DFT results

Compound & Symmetry & Functional & Shear modulus [GPa] & Young's modulus [GPa] \\
\hline
UNbO$_{5}$ & No. 57 & r²SCAN & 72 & 189 \\
Tm3O4F & C2/c & r²SCAN & 78 & 201 \\
Na$_{9}$RhSi$_{6}$O$_{18}$ & No. 146 & r2SCAN+rVV10 & 48 & 123 \\
TlCuO & No. 62 & r2SCAN+U & 9 & 23 \\
PbSn$_{3}$Se$_{4}$ & No. 160 & r2SCAN+rVV10 & 25 & 63 \\
Sr$_{2}$V$_{3}$O$_{9}$ & No. 9 & r2SCAN+U & 40 & 104 \\
WCrSi$_{4}$ & No. 181 & r²SCAN & 165 & 397 \\
TiTaBi$_{2}$ & No. 99 & r2SCAN+D4 & 22 & 57 \\
Ni$_{5}$O$_{8}$ & No. 2 & r2SCAN+U & 86 & 223 \\
Sc$_{5}$Se$_{4}$ & No. 166 & GGA-PBEsol & 46 & 116 \\
Co$_{3}$Ti$_{15}$N$_{11}$ & No. 123 & r²SCAN & 151 & 376 \\
CsLaIn4I8 & I-4 & r2SCAN+rVV10 & 6 & 16 \\
Ca$_{5}$Sn$_{2}$Ge$_{2}$Te$_{3}$ & No. 123 & r²SCAN & 21 & 53 \\
BiMnSbO$_{6}$ & No. 149 & r2SCAN+rVV10 & 73 & 189 \\
HgTaO$_{3}$ & No. 116 & r²SCAN & 74 & 186 \\
KGeSb & No. 166 & r2SCAN+rVV10 & 21 & 52 \\
Mg$_{2}$PtAg & No. 225 & r2SCAN+rVV10 & 38 & 102 \\
YScTe$_{2}$ & No. 166 & r²SCAN & 29 & 75 \\
Zr$_{3}$Se$_{4}$ & No. 65 & r²SCAN & 42 & 108 \\
CdIn$_{2}$GeN$_{4}$ & No. 121 & r²SCAN & 63 & 166 \\
Ta$_{3}$Se$_{2}$ & No. 139 & GGA-PBEsol & 40 & 100 \\
Ba2LaZnTe2 & P-3m1 & r²SCAN & 17 & 43 \\
CaPr$_{2}$Ni$_{2}$ & No. 166 & r²SCAN & 13 & 35 \\
MnSi$_{3}$C$_{2}$N$_{2}$ & No. 115 & r²SCAN & 147 & 357 \\